{"compound": "HfTiSe4", "space_group": "P21/m", "system": "P21/m order with 25% unlike pairs", "method": "PBEsol+SOC", "remark": "doubtful: it includes the strain energy of another functional's geometry", "ΔE relative to the P21/m ordered structure (50% unlike pairs) [meV atom⁻¹]": -5.055}